First-principles data

r²SCAN+rVV10 gives the reaction Ru(EtCp)* + H2 → RuH(EtCp)* + H* (with that H on an atom that held the fragment) on amorphous SiO2 with 4.1 OH per nm², carrying the product of O-H* + Ru(EtCp)(dmpd) → O-Ru(EtCp)* + Hdmpd (surface cell area 1.45 nm²) (remark: not checked against measurements; one patch of a glass that a learned potential made; the precursor's own reaction is doubtful; the product is barely a minimum; the reference surface isn't in its lowest form; the reference surface relaxed to a lower form; the slab has a lower form) a reaction energy from the separated reactants to the adsorbed products of 0.41 eV.

optB88-vdW//rev-vdW-DF2 gives adsorbed Al(acac)(CH3)2 on ruthenium (10-11) (acac: acetylacetonate) (remark: the same calculation in rev-vdW-DF2 missed its lab check on binding energies) a harmonic Gibbs free energy of adsorption at 10 Pa and 200 °C of -1.29 eV, a harmonic Gibbs free energy of adsorption at 10 Pa and 300 °C of -0.95 eV and a harmonic Gibbs free energy of adsorption at 10 Pa and 400 °C of -0.60 eV.

r²SCAN with semicore states predicts that an O atom (bonded to 2 In and 1 Zn at 1.95 to 2.08 Å) in glassy InGaZnO4 (quenched, defect-free, sample ID 7) (remark: such values missed their lab check; a learned potential made the glass) has a ¹⁷O QCC (C_Q) of 4.74 MHz.

ωB97M-V//r²SCAN+rVV10 gives the ligand transfer F* + SiCl2(CH3)2 → Cl* + SiFCl(CH3)2, which hands Cl to a top Hf atom (originally bonded to 5 F and 3 O) on fluorinated (-111) surface of monoclinic HfO2 with 18.3 F atoms per nm² (1.31 nm² supercell) (remark: not checked against measurements; the ligand ends on another atom; the starting site has a lower form; the surface is metastable, as it has a lower form) a ΔE (separated reactants → separated products) of -0.05 eV.

rev-vdW-DF2 predicts that the elementary step HF(ads) + O(ads) → OH(ads) + F(ads) on Mo(321) (remark: this method missed its lab check) has an E_a relative to separately adsorbed reactants of 0.03 eV.

BEEF-vdW on rescaled rev-vdW-DF2 geometries predicts that the Sb_Nb defect 0.7 Å beneath the Si-terminated (10-12) surface of NbSi2 (antimony relaxes away from the ideal site) (remark: the same calculation in rev-vdW-DF2 missed its lab check on pure metals) has a substitutional impurity formation energy (μ_Sb set by gaseous SbH3 minus 3/2 H2, μ_Nb by bulk solid Nb) of 0.04 eV.

rev-vdW-DF2//r²SCAN+rVV10 predicts that F2 adsorbed on F-terminated Si(100)-(2×1) with one F per dimer atom (undissociated, 0.85 molecules/nm²) (remark: not checked against measurements; at best metastable, as a reacted form is lower in r2SCAN+rVV10) has an adsorption energy (negative if bound) of -0.17 eV.

r²SCAN on HSE06 geometries gives P on N's site in beta-Si3N4 (P63/m) (charge -1, spin 1/2, on the N site with 3 Si at a mean 1.74 Å, about C1 symmetry, nucleus: Si with 4 N at 1.70 to 1.74 Å, 3.19 Å from the atom with the most spin) (remark: this charge is never the stable one) a N↑ − N↓ in the atom's Voronoi cell of 0.035 electrons.

transition-state theory on optB88-vdW//r²SCAN+rVV10 predicts that the reaction O-H* + Si(nPr)Cl3 → O-Si(nPr)Cl2* + HCl (Si(nPr)Cl3 = trichloro(propyl)silane) on a-Al2O3 with an OH site density of 7.2 sites/nm² (1.11 nm² supercell, gas pressure 10 Pa) (remark: not checked against measurements; one patch of a glass that a learned potential made; other bonds change too; the slab has a lower form) has an Arrhenius desorption energy E_des of the gaseous product, T = 250 °C of 0.42 eV and a common logarithm of k_des in s⁻¹ for the volatile product at 250 °C of 11.1.

ωB97X-D3(BJ) predicts that the gas-phase reaction WF6 + Si(OH)(OSiH3)3 → W(OSi(OSiH3)3)F5 + HF (second reactant: a molecular model of a lone silanol; surface modeled: silica) has a r_W–O (new bond in product 1) of 1.82 Å, a Mayer bond order of the first product's new tungsten–oxygen bond of 1.27, a net atomic charge of W in the first product by Hirshfeld partitioning of 0.97 e, a distance between the newly bonded H and F atoms in the second product of 0.93 Å and a BO_Mayer(H–F) of the new bond in product 2 of 0.97.